First-principles data

* B2 FeAl, +1% uniaxial deformation along [110]: PBEsol density 5.940 g/cm³, mean distance to the nearest neighbour 2.461 Å, shortest distance from Al to its first shell of neighbours 2.461 Å, longest distance from Al to its first shell of neighbours 2.476 Å, mean transverse strain -0.238 % [measured: unstrained FeAl (Pm-3m): density = 5.6 g/cm³]
* C15 PuNi2 [Fd-3m]: LDA (remark: doubtful: the average over energy may be far from the value at the Fermi level itself, and can even change the other way) density of states within about 0.2 eV of the Fermi level 2.210 states/eV per atom
* GaAl4N2P3 [R3m], (10-10)-plane biaxial strain: -1.6%: r²SCAN energy relative to the unstrained cell 6.201 meV/atom, mean in-plane stress, positive in tension -3.785 GPa
* KNiAu3C6N6 [P312]: r²SCAN net magnetic moment 0.12 μB per atom
* ScCu2TaO6 [R3]: r²SCAN (remark: doubtful) lowest optical phonon at the zone centre (negative if imaginary) -1754 cm⁻¹
* Al5InP2As4 [P3m1]: DD-RSH-CAM onset of strong absorption (10 per μm) 3.213 eV, reflectance at 589 nm 27.38 %, refractive index at 589 nm 3.195, extinction coefficient at 589 nm 0.032, refractive index at 193 nm 1.650, extinction coefficient at 193 nm 2.947
* NbV5C2As2 [Amm2]: PBEsol calculated band gap 0.00 eV
* TiMo5Al2 [P-4m2]: AM05 density of states within about 0.2 eV of the Fermi level 0.546 states/eV per atom
* β-Pu2O3, +2.4% uniaxial deformation along [11-20]: PBEsol lattice constant a 3.715 Å, lattice constant c 5.789 Å, density 12.65 g/cm³, mean distance to the nearest neighbour 2.308 Å, shortest distance from O to its first shell of neighbours 2.255 Å, longest distance from O to its first shell of neighbours 2.606 Å [measured: Pu2O3 (A-type rare earth oxide, P-3m1): a = 3.84, c = 5.957 Å; unstrained Pu2O3 (hexagonal, P-3m1): density = 11.2 g/cm³ (theoretical density)]
* VS2 [Fmm2]: r²SCAN-L net magnetic moment 0.31 μB per atom
* SrSnS2 [Amm2]: HSE06 calculated smallest direct gap 1.024 eV
* TaNb3Mo3Al [R3], (11-20)-plane biaxial strain: +0.75%: PBEsol volume 16.6 Å³ per atom